Computed values

| compound | system | functional | remark | thermodynamic threshold energy at 0 K [eV] |
|---|---|---|---|---|
| gas-phase dissociative ionization e⁻ + MgPhCl → MgPh + Cl⁺ + 2 e⁻ | - | CCSD(T)//ωB97X-D3(BJ) | not checked against measurements | 17.78 |
| gas-phase dissociative electron attachment e⁻ + LaEt2(NH2) → LaEt2⁻ (rearranged) + NH2 | - | CCSD(T)//ωB97X-D3(BJ) | not checked against measurements | 3.27 |
| gas-phase dissociative electron attachment e⁻ + WOF4(NHMe2) → WF4(NHMe2)⁻ (as loosely held pieces) + O | - | B2GP-PLYP-D3(BJ)//ωB97X-D3(BJ) | not checked against measurements | 6.33 |
| the gas-phase ion-pair formation e⁻ + RhCp(vtms) → RhCp⁻ + SiMe3(vinyl)⁺ + e⁻ | vtms: vinyltrimethylsilane | r²SCAN-D4//ωB97X-D3(BJ) | not checked against measurements | 10.52 |
| the gas-phase ion-pair formation e⁻ + CoCp(CO)(thf) → CoCp(CO)⁻ + THF⁺ + e⁻ | thf: tetrahydrofuran | r²SCAN-D4//ωB97X-D3(BJ) | not checked against measurements; a ground state's spin is unsure | 8.32 |
| the gas-phase ion-pair formation e⁻ + VH(NHMe)3 → VH(NHMe)2⁻ + NHMe⁺ (rearranged) + e⁻ | - | B2GP-PLYP-D3(BJ)//ωB97X-D3(BJ) | not checked against measurements | 8.73 |
| gas-phase ion-pair formation e⁻ + LaCl2(NHtBu) → LaCl2⁻ + NHtBu⁺ (rearranged) + e⁻ | - | r²SCAN-D4//ωB97X-D3(BJ) | not checked against measurements | 7.62 |
| gas-phase dissociative ionization e⁻ + Pt(vtms)(CO)2 → Pt(vtms)(CO)⁺ + CO + 2 e⁻ | vtms: vinyltrimethylsilane | PBE0-D3(BJ)//ωB97X-D3(BJ) | not checked against measurements | 9.44 |
| gas-phase ion-pair formation e⁻ + SeMe(OSiMe3) → SeMe⁻ + OSiMe3⁺ (rearranged) + e⁻ | - | B2GP-PLYP-D3(BJ)//ωB97X-D3(BJ) | not checked against measurements | 7.08 |
| gas-phase ion-pair formation e⁻ + SiH2(NMe2)2 → SiH2(NMe2)⁻ + NMe2⁺ (rearranged) + e⁻ | - | r²SCAN-D4//ωB97X-D3(BJ) | not checked against measurements | 8.61 |
| the gas-phase dissociative ionization e⁻ + NbF5(PH3) → NbF4(PH3)⁺ + F + 2 e⁻ | - | CCSD(T)//ωB97X-D3(BJ) | not checked against measurements | 12.67 |
| the gas-phase dissociative electron attachment e⁻ + SiEt(OMe)3 → SiEt(OMe)2 + OCH3⁻ | - | CCSD(T)//ωB97X-D3(BJ) | not checked against measurements | 3.79 |